First-principles data

## ordered Sr0.5Ca0.5MnO3 (Pmc21, #26), (110) surface plane, O-terminated, with half a plane of Mn and O beneath
r2SCAN+U results
position of filled surface states above the valence band edge: 0.16 eV
azimuthally averaged tensile surface stress: -0.8 N/m